compound	space group	case	functional	remark	result
wurtzite-type AlN with scandium substituted on 8.33% of the cation sites	-	film orientation (0001), +2% biaxial strain, Al44Sc4N48 simulation cell, one quasi-random structure	r²SCAN+rVV10	not checked against measurements	lattice constant a 3.205 Å; lattice constant c 4.912 Å
asymmetric 55° (-11 7 4 1)/(-3 4 -1 -6) grain boundary in hcp Ru	-	-	r2SCAN	-	radius of the largest interstitial hole, to the nearest nucleus 2.15 Å
gas-phase dissociative ionization e⁻ + GeCl4(py) → GeCl3(py)⁺ + Cl + 2 e⁻	-	py: pyridine	PBE0-D3(BJ)//ωB97X-D3(BJ)	not checked against measurements	thermochemical threshold energy at 0 K 9.08 eV
gaseous Si(OCH3)(OSiH3)2(OSi(OCH3)2(CH2CH2CH3))	-	-	ωB97X-D3(BJ)	-	dipole moment 1.64 D
boron phosphide (BP)	F-43m, #216	antimony on a phosphorus site at a coherent twin boundary (CTB) on (111), ortho-twin, in the 0 charge state	HSE06 on r²SCAN geometries (VASP)	not checked against measurements	segregation energy (on the site nearest the fault plane, negative if bound) -0.120 eV
gaseous Se(NMe2)2	-	name: bis(dimethylamido)selenium	CCSD(T)//ωB97X-D3(BJ)	not checked against measurements	vertical ionization energy 8.05 eV; adiabatic ionization energy 7.32 eV
wurtzite AlN alloyed with Zn and Zr at 8.33% and 8.33% of the cation sites, respectively	-	(0001) film, biaxial strain ε = -2%, one Al40Zn4Zr4N48 quasirandom cell, no domain walls	r²SCAN+rVV10	this method missed its lab check	piezoelectric constant d33,f of a clamped film (along its normal) 3.71 pm/V
am-HfO2 with a surface OH concentration of 6.7 per nm²	-	Al atom (bonded to O and 2 C, and to O of the surface) of intact adsorbed AlMe2(OiPr), coverage = 0.84/nm2	r²SCAN on r²SCAN+rVV10 geometries	one small patch, and a learned potential made the glass	Bader charge of Al (ground state) 2.36 e; Bader charge of Al (with the core hole, counting its charge) 2.56 e; adsorbate's gain of Bader electrons with the core hole (which overstates the charge transfer) 0.20
beta-gallium oxide	-	diffusion of the Mg_Ga-V_Ga complex, path: the lowest for long-range travel along one line, charge -4	r2SCAN	the pair may not be bound; a rival form or path lies close; it may have changed its form; not checked against measurements	migration barrier at -2% biaxial strain in the (001) plane 1.933 eV
gaseous SiHCl2Br⁻	-	doublet, anion of: bromodichlorosilane	ωB97X-D3(BJ)	-	Si-H distance 1.486 Å; shortest Si-Cl distance (center to ligand) 2.116 Å; longest Si-Cl distance (center to ligand) 2.237 Å; Si-Br distance 2.484 Å; smallest Br-Si-Cl angle 98 degrees; largest Br-Si-Cl angle 158 degrees
Mg-doped polar orthorhombic ZrO2 (Pca2₁) with Mg on 3.12% of cation sites and charge-compensating vacancies on 1.56% of O sites	-	(111) thin film, in-plane biaxial strain +2%, one Zr31MgO63 quasirandom supercell, homogeneous ferroelectric switching along the Pbcm path in which O²⁻ penetrates the cation planes	r²SCAN+rVV10	this method missed its lab check; real films switch at far lower fields	intrinsic coercive field from the path's steepest slope (forward) 15.1 MV/cm; intrinsic coercive field from the path's steepest slope (backward) 13.9 MV/cm
4H-silicon carbide	-	F-N pair (F_C–N_C), 4H polytype, charge -1, spin 1/2, on the hexagonal site of C and the quasi-cubic site of C, about C1 symmetry, nucleus: C with 4 Si at 1.85 to 1.92 Å, 3.68 Å from the atom with the most spin	r²SCAN on HSE06 geometries	in a test radical the isotropic part was over 25% off the all-electron value	isotropic ¹³C hyperfine coupling a 22.2 MHz; axial ¹³C hyperfine coupling b (A∥ = a + 2b) 2.24 MHz
Al(111) with 0.9 F/nm² on the terrace	-	etch step *AlF2 + *F → AlF3(g) (the Al is an adatom, and takes F from the terrace), cell area 1.10 nm²	RPBE//r²SCAN+rVV10	not checked against measurements; no saddle was found	overall barrier (largest rise from any state to a later one, desorption included) 0.78 eV
a-InGaZnO (In:Ga:Zn = 10:1:1)	-	In atom (bonded to 5 O; 3.79 Å from the defect) at an O vacancy holding one H (charge -1; as H on metal; the missing O was bonded to 3 In; nearest metals In at 2.1 Å, In at 2.2 Å, In at 2.4 Å, Ga at 2.9 Å and In at 3.5 Å)	LAK on r²SCAN geometries	such values missed their lab check, which had only other elements; a learned potential made the glass; it may ionize in a larger cell; metals trap two of the electrons, and in HSE06 such forms are almost never as stable as charge +1; includes a lasting rearrangement of the glass	quadrupole coupling C_Q of ¹¹⁵In 221 MHz
gaseous SiH(NiPr2)	-	name: (diisopropylamido)hydridosilicon	binary-encounter-Bethe (BEB) theory on Hartree-Fock orbitals with an ωB97M-V threshold	not checked against measurements	electron-impact ionization rate coefficient (Maxwellian electrons, kT = 2 eV) 8e-16 m³/s; electron-impact ionization rate coefficient (Maxwellian electrons, kT = 3 eV) 5.2e-15 m³/s; electron-impact ionization rate coefficient (Maxwellian electrons, kT = 5 eV) 3e-14 m³/s; electron-impact ionization rate coefficient (Maxwellian electrons, kT = 10 eV) 1.5e-13 m³/s
amorphous indium-zinc oxide (1:2 In:Zn)	-	Zn atom (bonded to 4 O; 2.71 Å from the defect) at interstitial H (charge -1; as a hydroxyl; nearest metals In at 2.6 Å, Zn at 2.7 Å, In at 2.8 Å, Zn at 2.8 Å and Zn at 2.9 Å)	r2SCAN	not checked against measurements; a learned potential made the glass; metals trap two of the electrons, and in HSE06 such forms are almost never as stable as charge +1; includes a lasting rearrangement of the glass; without the cell's charged background, about 0.2 eV higher per unit of positive charge; with the core hole its sign may differ	initial-state Zn 1s binding-energy shift (relative to its element's mean in the defect-free film) -0.65 eV; initial-state Zn 1s binding-energy shift (relative to the same atom without the defect) -0.13 eV
bromine-modified NiSi(010) (initially bare, 7.1 adsorbed Br/nm², Pnma indexing with b as the smallest lattice constant)	-	cell area 1.13 nm²	RPBE//r²SCAN+rVV10	a rebuilt layer, which a real surface needn't reach; the starting surface has a lower form	work function 4.87 eV; change in work function from the unmodified surface 0.33 eV
TiN(100) (clean surface)	-	tetrakis(dimethylamido)zirconium adsorbed on a full inhibitor layer of butanethiol (bound by BuSH → C4H9S* + ½ H2; 5.6 per nm²), lateral cell area 1.78 nm², under 10 Pa of gas	transition-state theory on optB88-vdW//r²SCAN+rVV10	not checked against measurements; the reference layer relaxed to a lower form; with estimated vibrations	log10 of the equilibrium fractional coverage by the intact molecule, ignoring reactions (250 °C) -8.7
free-standing 2H-phase MoTe2 monolayer with one Te atom replaced by NO	-	-	dielectric-dependent range-separated hybrid r²SCAN	such values missed their lab check	transition level above valence band (+1/0) 0.35 eV; transition level below conduction band (+1/0) 1.55 eV; transition level relative to the vacuum level (+1/0) -5.05 eV; transition level above valence band (0/-1) 1.20 eV; transition level below conduction band (0/-1) 0.71 eV; transition level relative to the vacuum level (0/-1) -4.20 eV
PbZr2C	P6_3/mmc, #194	r2SCAN-relaxed structure	r2SCAN	-	ballistic conductance per area (across the (0001) plane) 0.272 ×10¹⁵ S/m²; ballistic conductance per area (across the (10-10) plane) 0.622 ×10¹⁵ S/m²; ballistic conductance per area (across the (11-20) plane) 0.621 ×10¹⁵ S/m²; ballistic conductance per area (across the (10-11) plane) 0.617 ×10¹⁵ S/m²
wurtzite aluminum nitride	P6_3mc, #186	O-vacancy pair (O_N–V_Al), charge 0, spin 1, about Cs symmetry, nucleus: N with 3 Al at 1.87 to 1.88 Å, with the most spin, mean of 2 alike	DD-PBE0 on HSE06 geometries	-	isotropic ¹⁴N hyperfine coupling a 14.5 MHz; axial ¹⁴N hyperfine coupling b (A∥ = a + 2b) 17.4 MHz; quadrupole coupling eQVzz/h of ¹⁴N 5.11 MHz; net spin on the atom (in its Voronoi cell) 0.764 electrons
amorphous Si3N4 surface with 4.3 NH2 and 4.3 NH groups per nm²	-	C atom (bonded to H and 2 C; one of 4 alike) of intact adsorbed MgCp2, coverage = 0.86/nm2	r²SCAN ΔSCF on r²SCAN+rVV10 geometries	its lab check passed, but had no case like this; one small patch, and a learned potential made the glass; the surface is metastable, as it has a lower form; partly dissociated, with a bond stretched by over 18%	core-level C 1s binding energy (from the vacuum level of the adsorbate-free surface, calibrated to one measured line) 287.23 eV
the reaction Al(CH3)2Cl* + ScBr3* → Al(CH3)2BrCl* + ScBr2* on Al/Sc-terminated Al3Sc(111)	-	-	r²SCAN+rVV10//rev-vdW-DF2	the same calculation in rev-vdW-DF2 missed its lab check; a lower path, on which other bonds change too, may exist; only an estimate, as no saddle converged	activation barrier from the separately adsorbed reactants 1.46 eV
AlCu (100) surface	C2/m, #12	outer planes as cut: Cu/Al/Al/Cu at depths of 0.0/0.9/1.2/1.3 Å, axes: 12.1 × 4.1 × 6.9 Å	r²SCAN+rVV10//rev-vdW-DF2	not checked against measurements	surface energy 2.02 J/m2